{"compound": "hydroxylated wurtzite ZnO(0001) with a bridging OH density of 5.6 × 10¹⁴ cm⁻²", "system": "surface Zn atom (bonded to 4 O; 1.2 Å below the adsorbate-free surface's top heavy atom; one of 3 alike) beside the adsorbed product of the step O-H* + GaEt3 → O-GaEt2* + C2H6, coverage = 0.92/nm2", "method": "HSE06 ΔSCF on r2SCAN+rVV10 geometries", "remark": "its lab check passed, but had no case like this; the slab has an unscreened polarization field; the slab's own field lowers the top's lines by roughly 0.2 eV against the substrate's; the product may have lower forms", "Zn 2p3/2 binding energy shift relative to the substrate peak [eV]": 0.66}
{"compound": "Mo-site-doped 2H-MoS₂ (P63/mmc) with an atomic ratio Nb/(Mo + Nb) of 4.17% (7.7×10²⁰ cm⁻³)", "system": "bulk layered host at its undoped r2SCAN+rVV10 lattice constants, regularly spaced neutral dopants, without spin-orbit effects", "method": "TASK on r2SCAN+rVV10 geometries", "remark": "the same calculation in HSE06 missed its lab check", "hole conductivity effective mass [mₑ]": 0.847, "unscreened Drude plasma energy [eV]": 1.12}
{"compound": "aqueous cleavage of the Si-O bond of Si((CH2)3NH2)(OH)2-OSiH3 (a cluster model of a low-k film or a silane's monolayer) by F⁻", "system": "associative pathway, 3 additional explicit waters, etchant concentration 1 mol/L", "method": "ωB97M-V/SMD//B3LYP-D4", "remark": "this method missed its lab check; the change with temperature is unreliable", "Gibbs free energy of activation ΔG‡ at 80 °C for the greatest climb from the reactants or any previously reached minimum [kJ mol⁻¹]": 82.8, "log10 k (Eyring, per bond, k in s⁻¹, 80 °C, 1 M etchant)": 0.6}
{"compound": "Si adatom on Si-terminated fluorite CoSi2(111)", "system": "non-reconstructed surface, lowest-γ termination", "method": "r2SCAN", "remark": "not checked against measurements; its lowest form is Si on Co's site plus Co adatom; this ideal face wouldn't be stable in equilibrium", "effective formation energy (stoichiometric bulk reference, 300 °C) [eV]": -0.60}
{"compound": "vacancy of S beside a vacancy of S across the layer in free-standing monolayer 2H-WS2", "method": "rev-vdW-DF2", "remark": "such values missed their lab check", "(0/−1) charge transition level above the VBM [eV]": 1.66, "(0/−1) charge transition level below the CBM [eV]": 0.20, "vacuum-referenced (0/-1) charge transition level [eV]": -4.27}
{"compound": "ZnInGaO4", "space_group": "R3m", "system": "Ca on Zn's site, ordered model, neutral, 1e20 defects/cm³", "method": "HSE06 (partly with r2SCAN force constants) + T-matrix and Boltzmann transport", "remark": "the same calculation in r2SCAN missed its lab check; the real, disordered material conducts heat much less well", "κL (⊥ c, 300 K) [W/(m K)]": 25.5, "c-axis lattice thermal conductivity κL at 300 K [W/(m K)]": 18.3}
{"compound": "Ru", "space_group": "P63/mmc", "system": "step along [1-210] (that of faces tilted towards (10-10)) on the (10-11) surface, unreconstructed, terrace ending in a close pair of planes, one layer high, from the vicinal (20-21) surface with terraces 8.5 Å wide, second lowest-energy edge termination in PBEsol, whose least coordinated atom is Ru with 6 neighbours", "method": "r2SCAN+rVV10 on rescaled PBEsol geometries", "remark": "run without spin, though a magnetic state lies lower; such dipoles came out smaller than the few measured ones", "step-induced dipole moment μ per edge repeat (μ > 0 lowers the work function) [D]": 0.304}
{"compound": "gas-phase dissociation GeCl3(acac) → GeCl2(acac) + Cl", "system": "acac: acetylacetonato", "method": "B2GP-PLYP-D3(BJ)//ωB97X-D3(BJ)", "remark": "not checked against measurements", "dissociation energy at 0 K [eV]": 3.44}
{"compound": "In–N bond cleavage in In(OH)F(H₂O)-NHIn(OH)₂(H₂O) (a cluster model of InN) by HF₂⁻ in aqueous solution", "system": "extra explicit H2O: 3, etchant: 1 mol/L, path: alternative to lowest found, mechanism: metal binds incoming group first", "method": "ωB97M-V/SMD//B3LYP-D4", "remark": "this method missed its lab check; the metal has fewer neighbors than in many solids, so may react far more easily than its film; the metal may hold too few waters; ωB97M-V's barriers on metals are below measured ones; forms with a further bridge, which can be much lower, were left out", "Gibbs free energy of activation ΔG‡ at 25 °C for the greatest climb from the reactants or any previously reached minimum [kJ mol⁻¹]": 79.1}
{"compound": "quartz (silicon(IV) oxide)", "space_group": "#154", "system": "P–B defect pair (P_Si–B_Si), charge 0, atom: O with 1 P at 1.46 Å, 1.5 Å from the defect", "method": "PBEsol ΔSCF on r2SCAN geometries", "remark": "such values missed their lab check", "O 1s core-level binding energy shift from the defect-free crystal [eV]": -1.29}
{"compound": "wurtzite AlN", "space_group": "P63mc", "system": "vanadium (V, which isn't a vacancy) on Al's site", "method": "r2SCAN with HSE06 band edges", "remark": "this method missed its lab check on levels", "0–0 transition energy for electron capture starting from charge state +1 [eV]": 2.99, "relaxation energy for electron capture in charge state +1 [eV]": 0.75, "mean phonon energy ħω for electron capture at q = +1 [meV]": 92, "Huang–Rhys factor (lower bound) for electron capture in the +1 charge state": 8.2, "classical CC-diagram barrier to nonradiative electron trapping by a defect of charge +1 [eV]": 1.66, "full width at half maximum of the emission band at 300 K for electron capture at charge +1 [eV]": 0.64}
{"compound": "interstitial H in amorphous In-Ga-Zn oxide (In:Ga:Zn = 4:2:3)", "method": "r2SCAN", "remark": "a learned potential made the glass; not checked against measurements; the RPA puts such levels lower in energy", "between-sample standard deviation of the +1/-1 thermodynamic transition level, with each charge state at its energetically most favorable site and the -1 state restricted to the hydride [eV]": 0.17}
{"compound": "a free-standing (001) film of 6 cation layers cut from polar orthorhombic (Pca21) ZrO2", "system": "polar axis c, 1×2 cell, with 1 × (OH⁻ added on the positive face and H⁺ added on the negative face) per 53 Å² cell", "method": "r2SCAN+rVV10", "remark": "not checked against measurements; sensitive to the arrangement of H; the k-mesh can miss a band edge", "ionization energy at the positive polar face [eV]": 8.03, "ionization potential of the negatively polarized surface [eV]": 6.81, "χ (P⁺ surface) [eV]": 4.05, "electron affinity (EA) on the face with negative polarisation charge [eV]": 2.83, "calculated energy band gap (counting any surface states) [eV]": 3.98}
{"compound": "otherwise clean In₀.₅Ga₀.₅As(110) surface", "system": "reaction CH3* + H* → CH4(g) (recombinative desorption) at two bonded surface atoms (Ga-CH3 and As-H), periodic surface cell, 1.46 nm²", "method": "transition-state theory on HSE06-D3(BJ)//r2SCAN+rVV10", "remark": "r2SCAN+rVV10 missed its lab check on barriers; a higher saddle may lie on the way; one random arrangement of the alloy", "log k (base 10, s⁻¹), 400 °C": 1.5, "log k (base 10, s⁻¹), 550 °C": 3.6, "log k (base 10, s⁻¹), 700 °C": 5.1}
{"compound": "CH₂CHCCH* → CH₂CHCC* + H* on the Mo/N-terminated β-Mo₂N(001) surface", "method": "harmonic transition-state theory on optB88-vdW//rev-vdW-DF2", "remark": "the same calculation in rev-vdW-DF2 missed its lab check on barriers; the program warned about an electronic state", "log10 of the rate constant of the forward reaction in s⁻¹ at 200 °C": 8.6, "log10 of the rate constant of the forward reaction in s⁻¹ at 300 °C": 9.4, "log10 of the rate constant of the forward reaction in s⁻¹ at 400 °C": 9.9, "300 °C reverse rate constant per site at unit coverages, log10(k/s⁻¹)": 8.5, "log10 of the reaction probability per incident gas molecule at 300 °C": 0.0}
{"compound": "indium monophosphide (InP)", "space_group": "#216", "system": "cleavage through a sheet of interstitial H in the (110) plane, 8.11 H per nm² or 2 per primitive cell of the plane, neutral cell, cut between atomic planes 2.09 Å apart, with In and P outermost on both sides, with H in the crystal before cleaving", "method": "r2SCAN", "remark": "the guests' form in the crystal is probably only metastable", "Bader charge on H (lower of 2 distinct values) [e]": -0.05, "q_Bader(H), higher of 2 distinct values [e]": -0.04, "shortest H-H interatomic distance [Å]": 0.745, "out-of-plane expansion at the sheet [Å]": 0.14}